DFT-PBEsol run on monoclinic Sr3Ra3S5O in Cm, no. 8 finished: bulk modulus B = 32 GPa